First-principles data

reaction Ni(Cp)* → Ni* + (Cp)* on Al/Ni-terminated NiAl(110) precovered with 12.8 Al per nm², 0.94 nm² cell by r2SCAN+rVV10//rev-vdW-DF2 (remark: the same calculation in rev-vdW-DF2 missed its lab check on clean surfaces' barriers; the barrier may be too high, as the path starts above the reactants' lowest state; the saddle is mainly another motion than the bond's breaking) → transition-state energy relative to the adsorbed reactant 1.25 eV
the reaction CH3C(CH2)NH2* → CH2C(CH2)NH2* + H* on Ni-terminated δ-Ni2Si(100) (axes b < a < c) by optB88-vdW//rev-vdW-DF2 (remark: the same calculation in rev-vdW-DF2 missed its lab check) → transition-state energy relative to the adsorbed reactant 1.00 eV, apparent activation energy relative to the gas-phase reactant -0.86 eV
surface reaction cyclo[BBB](ads) → BBB(ads) on Ru(10-15) by rev-vdW-DF2 (remark: this method missed its lab check) → transition-state energy relative to the adsorbed reactant 0.24 eV
CHCHCCHC* → CHCCHC* + CH* on Ni(111) by optB88-vdW//rev-vdW-DF2 (remark: the same calculation in rev-vdW-DF2 missed its lab check; the barrier may be too low, as DFT didn't follow the whole path) → transition-state energy relative to the adsorbed reactant 1.27 eV